Simulation summary

molybdenum(IV) telluride (MoTe2) (P-6m2, hexagonal), 2D sheet, 3-layer by TASK => ionization potential (IP) 4.80 eV; vs measured: MoTe2 (P63/mmc): ionisation energy = 4.9 eV ((0001) face, photoemission)
Al2In3N2P3 (Imm2, orthorhombic), (100) slab, 5.6 Å thick film by PBEsol => ionization potential (IP) 4.99 eV
AgFeKF6 (C2, monoclinic), (100) slab, 5.9 Å thick film by HSE06 => ionization potential (IP) 8.91 eV
CoCaF4 (I4_1/a, tetragonal), (001) slab, 8.2 Å thick film by LDA => ionization potential (IP) 5.39 eV
Al2In2P3As (P3m1, trigonal), (11-20) slab, 8.1 Å thick film by HSE06 => ionization potential (IP) 5.97 eV
LuSeO3Cl (Pnma), (010) surface, 6.8 Å film by r2SCAN => ionization potential (IP) 7.57 eV
NaBa2O6I (Fm-3m), (110) surface, 5.9 Å film by PBEsol+D3 => ionization potential (IP) 5.03 eV
lanthanum sesquioxide (La2O3) (R-3c, rhombohedral), (0001) slab, 5.1 Å thick film by HISS+SOC => ionization potential (IP) 4.44 eV